| crystal | symmetry | expt. | method | result |
|---|---|---|---|---|
| Ba3Sc2Cr2As2O5 | I4/mmm | - | DFT-r2SCAN | crystal density 5.52 g/cm3; formation energy with respect to competing phases -15 meV atom⁻¹; cohesive energy per atom 5.42 eV per atom; density of states at the Fermi energy 0.32 per eV per atom |
| La3Dy | I4/mmm | - | DFT-r2SCAN | crystal density 6.72 g/cm3; density of states at the Fermi energy 1.64 per eV per atom |
| BaNb2O6 | Pmma | BaNb2O6 (orthorhombic): density = 5.44 g/cm³ (298 K) | DFT-r2SCAN | crystal density 5.48 g/cm3; formation energy with respect to competing phases 36 meV atom⁻¹; cohesive energy per atom 6.63 eV per atom |
| MnFeGa | P4/mmm | - | DFT-r2SCAN | crystal density 7.52 g/cm3; formation energy with respect to competing phases 130 meV atom⁻¹; cohesive energy per atom 3.62 eV per atom; density of states at the Fermi energy 0.54 per eV per atom |
| Sr3MoO6 | R-3 | - | DFT-r2SCAN | crystal density 4.74 g/cm3; formation energy with respect to competing phases 27 meV atom⁻¹; cohesive energy per atom 5.64 eV per atom |
| V6MoMn | P4/mmm | - | DFT-r2SCAN | crystal density 7.12 g/cm3; formation energy with respect to competing phases 45 meV atom⁻¹; cohesive energy per atom 4.67 eV per atom; density of states at the Fermi energy 1.11 per eV per atom |
| Ag4Zn3Al2 | P-1 | - | DFT-r2SCAN | crystal density 8.02 g/cm3; formation energy with respect to competing phases 12 meV atom⁻¹; cohesive energy per atom 2.60 eV per atom; density of states at the Fermi energy 0.21 per eV per atom |
| K2GeSi6O15 | Cc | - | DFT-r2SCAN | crystal density 2.91 g/cm3; formation energy with respect to competing phases -3 meV atom⁻¹; cohesive energy per atom 5.97 eV per atom |
| příbramite (CuSbSe2) | Pnma | - | r²SCAN+rVV10 | crystal density 6.06 g/cm3; formation energy with respect to competing phases -8 meV atom⁻¹; cohesive energy per atom 3.33 eV per atom |
| Sr2Pd2Ge | Fdd2 | - | DFT-r2SCAN | crystal density 6.40 g/cm3; formation energy with respect to competing phases -37 meV atom⁻¹; cohesive energy per atom 3.89 eV per atom; density of states at the Fermi energy 0.10 per eV per atom |
| Ga3O3(AsO4) | R3m | - | DFT-r2SCAN | crystal density 5.18 g/cm3; formation energy with respect to competing phases 16 meV atom⁻¹; cohesive energy per atom 4.68 eV per atom |
| NdMo6Te8 | R-3 | - | r²SCAN+rVV10 | crystal density 7.76 g/cm3; formation energy with respect to competing phases 35 meV atom⁻¹; density of states at the Fermi energy 0.57 per eV per atom |
| CuMgInTe3 | C2221 | - | r²SCAN+rVV10 | crystal density 5.23 g/cm3; formation energy with respect to competing phases 17 meV atom⁻¹; cohesive energy per atom 3.23 eV per atom |
| Ti4MoC5 | R-3m | - | DFT-r2SCAN | crystal density 5.68 g/cm3; formation energy with respect to competing phases 48 meV atom⁻¹; cohesive energy per atom 7.04 eV per atom; density of states at the Fermi energy 0.21 per eV per atom |
| AgHg2BSe4 | I-4 | - | r²SCAN+rVV10 | crystal density 7.30 g/cm3; formation energy with respect to competing phases 49 meV atom⁻¹; cohesive energy per atom 2.87 eV per atom |
| FeTe6O13 | R-3 | - | r²SCAN+U | crystal density 5.88 g/cm3; formation energy with respect to competing phases 2 meV atom⁻¹ |
| (C5H5NBr)(BF4) | C2/c | - | DFT-r2SCAN | crystal density 1.97 g/cm3; formation energy with respect to competing phases 164 meV atom⁻¹; cohesive energy per atom 4.83 eV per atom |
| SrGaGe | P63/mmc | - | r²SCAN+rVV10 | crystal density 5.19 g/cm3; formation energy with respect to competing phases -12 meV atom⁻¹; cohesive energy per atom 3.66 eV per atom; density of states at the Fermi energy 0.33 per eV per atom |
| KSrAg2Te4 | I4mm | - | DFT-HSE06 | crystal density 5.80 g/cm3; formation energy with respect to competing phases 8 meV atom⁻¹ |
| O3-NaTiO2 | - | - | DFT-r2SCAN | crystal density 4.02 g/cm3; formation energy with respect to competing phases -4 meV atom⁻¹; cohesive energy per atom 5.56 eV per atom; density of states at the Fermi energy 0.29 per eV per atom |
| CuHgTeI | Pmma | - | DFT-r2SCAN | crystal density 6.77 g/cm3; formation energy with respect to competing phases 23 meV atom⁻¹; cohesive energy per atom 2.19 eV per atom |
| CuCd4Se5 | I-4 | - | DFT-r2SCAN | crystal density 5.61 g/cm3; formation energy with respect to competing phases 54 meV atom⁻¹; cohesive energy per atom 2.68 eV per atom; density of states at the Fermi energy 0.53 per eV per atom |
| CaGaTi(PO4)3 | R3c | - | r²SCAN+U | crystal density 3.24 g/cm3; formation energy with respect to competing phases 1 meV atom⁻¹ |
| AgSn2Se3 | Immm | - | r²SCAN+rVV10 | crystal density 6.71 g/cm3; formation energy with respect to competing phases 23 meV atom⁻¹; cohesive energy per atom 3.41 eV per atom; density of states at the Fermi energy 0.34 per eV per atom |